Computed values

- WTa6 intermetallic (I4/mmm), keeping the WMo6 lattice: r2SCAN computed band-gap energy 0.00 eV